Simulation summary

formula; case; theory; remark; net Bader charge on the adsorbate [e]; work function change on adsorption [eV]; highest harmonic wavenumber of the adsorbate [cm-1]
Ru(cymene) adsorbed on Ru(10-15) precovered with 8.9 O per nm²; 1.69 nm² cell, cymene: p-cymene; rev-vdW-DF2; "the layer has a lower arrangement that the search missed; the search may have missed a lower arrangement of the layer"; 0.59; -0.88; 3112